Simulation summary

Within BEEF-vdW, the (100) surface of BaPdSn3 (I4mm) (7.3 Å film) is found to have a N(E) within ~0.2 eV of E_F of 0.531 states/eV per atom.
The (110) facet of Sn2InPd2RhY3 (Amm2) (3.6 Å film) was studied in AM05 (remark: doubtful), where its N(E) within ~0.2 eV of E_F equals 0.727 states/eV per atom.
Mo3Co3Al2 (R32) was studied in r2SCAN+rVV10, where its N(E) within ~0.2 eV of E_F equals 0.845 states/eV per atom.
Within DFT-HSE06, the (100) facet of Ga2NiRhSr (I-4m2) (6.2 Å film) is found to have a N(E) within ~0.2 eV of E_F of 0.371 states/eV per atom.
The (101) facet of Zn4Ir2Ca (I4/mmm) (12.3 Å film) was studied in DFT-r2SCAN, where its N(E) within ~0.2 eV of E_F equals 0.529 states/eV per atom.
Within AM05, the (010) facet of Al8CuRu3 (Immm) (12.5 Å film) is found to have a N(E) within ~0.2 eV of E_F of 0.220 states/eV per atom.
Within vdW-DF2, the (10-10) surface of Y2RhGa3 (P63/mmc) (4.7 Å film) is found to have a N(E) within ~0.2 eV of E_F of 1.038 states/eV per atom.
Within DFT-r2SCAN, the (11-20) facet of ordered Mg0.25Zn0.75Rh (R-3m) (6.4 Å film) is found to have a N(E) within ~0.2 eV of E_F of 0.764 states/eV per atom.
Within rev-vdW-DF2, a sheet of Mo2VS3Se3 (Cm) (1 layer) is found to have a N(E) within ~0.2 eV of E_F of 0.517 states/eV per atom.
Within DFT-r2SCAN, the (110) facet of Ga3RhSc4 (P4/mmm) (4.7 Å film) is found to have a N(E) within ~0.2 eV of E_F of 0.990 states/eV per atom.
The (100) facet of Sn5AgSb4 (I4/mmm) (9.0 Å film) was studied in DFT-PBEsol, where its N(E) within ~0.2 eV of E_F equals 0.570 states/eV per atom.
The (110) facet of CoRhHfSc (F-43m) (6.7 Å film) was studied in optB86b-vdW (remark: doubtful), where its N(E) within ~0.2 eV of E_F equals 0.702 states/eV per atom.
Within DFT (LDA), the (001) facet of Ga5CrTi6 (Immm) (6.0 Å film) is found to have a N(E) within ~0.2 eV of E_F of 1.371 states/eV per atom and a highest spin magnetic moment among all atomic sites of 1.200 μ_B.
Within optB88-vdW, the (110) facet of GaMnB (Cmmm) (11.1 Å film) is found to have a N(E) within ~0.2 eV of E_F of 0.496 states/eV per atom, a spin polarisation near the Fermi level of -2.97 % and a highest spin magnetic moment among all atomic sites of 2.772 μ_B.
The (110) facet of Nb8TaTi2 (C2/m) (8.6 Å film) was studied in BEEF-vdW, where its N(E) within ~0.2 eV of E_F equals 1.476 states/eV per atom.
The (110) facet of Ga4PtIr3 (P4/mmm) (4.1 Å film) was studied in DFT-r2SCAN (remark: doubtful), where its N(E) within ~0.2 eV of E_F equals 0.638 states/eV per atom.
The (100) facet of AlPdBaSi2 (I-4m2) (8.6 Å film) was studied in DFT-PBEsol, where its N(E) within ~0.2 eV of E_F equals 0.411 states/eV per atom.
A (110)-oriented film of Al2FeMn (about 8 Å thick, with Co for the outermost Fe) was studied in DFT-PBEsol, where its N(E) within ~0.2 eV of E_F equals 0.771 states/eV per atom, its spin polarisation near the Fermi level equals -46.61 % and its highest spin magnetic moment among all atomic sites equals 2.932 μ_B.
Within DFT-PBEsol, a (001)-oriented film of Al2MnGe (about 8 Å thick (on the ordered crystal's own axes)) is found to have a N(E) within ~0.2 eV of E_F of 0.473 states/eV per atom and a highest spin magnetic moment among all atomic sites of 0.297 μ_B.
The (100) facet of HgNaRb2F6 (I4/m) (6.1 Å film) was studied in DFT-PBEsol, where its N(E) within ~0.2 eV of E_F equals 1.093 states/eV per atom.
The (101) facet of Nb4BSi (P4/mcc) (5.7 Å film) was studied in DFT-PBEsol, where its N(E) within ~0.2 eV of E_F equals 0.848 states/eV per atom.
The (101) facet of Ga2CuTe4 (I-42m) (15.5 Å film) was studied in DFT-r2SCAN, where its N(E) within ~0.2 eV of E_F equals 0.566 states/eV per atom.
The (001) facet of Pd4Ti3 (I4/mmm) (10.2 Å film) was studied in DFT-r2SCAN, where its N(E) within ~0.2 eV of E_F equals 1.060 states/eV per atom.
PdV4 (Fmmm) was studied in WC, where its N(E) within ~0.2 eV of E_F equals 1.199 states/eV per atom.
The (10-10) facet of Ga2Cu3Sc (P63/mmc) (3.6 Å film) was studied in HISS (remark: doubtful), where its N(E) within ~0.2 eV of E_F equals 0.441 states/eV per atom.
The (100) facet of Zn4CuIr3 (I4/mmm) (4.2 Å film) was studied in SG4, where its N(E) within ~0.2 eV of E_F equals 0.841 states/eV per atom.
Within DFT-PBEsol, the (001) facet of AlV8Ge2 (C2/m) (11.2 Å film) (remark: doubtful: the cells may be in different spin or electronic states, so their differences needn't come from the stated change) is found to have a N(E) within ~0.2 eV of E_F of 0.939 states/eV per atom.
Within DFT-r2SCAN, a 2D sheet of CrTa2S5Se (Cm) (2 layers) is found to have a N(E) within ~0.2 eV of E_F of 0.362 states/eV per atom, a spin polarisation near the Fermi level of -100 % and a highest spin magnetic moment among all atomic sites of 2.265 μ_B.
The (110) facet of CuAu (Pm-3m) (8.6 Å film) was studied in WC (remark: doubtful), where its N(E) within ~0.2 eV of E_F equals 0.286 states/eV per atom.
The (101) facet of ZnMo2Ti3 (P4/mmm) (12.0 Å film) was studied in AM05 (remark: doubtful: the average over energy may be far from the value at the Fermi level itself, and can even change the other way), where its N(E) within ~0.2 eV of E_F equals 1.091 states/eV per atom.
The (100) facet of ZnNiRhHf (I-4m2) (6.0 Å film) was studied in DFT-PBEsol, where its N(E) within ~0.2 eV of E_F equals 0.721 states/eV per atom.
ZnCu6 (R-3) was studied in DFT-r2SCAN, where its N(E) within ~0.2 eV of E_F equals 0.264 states/eV per atom.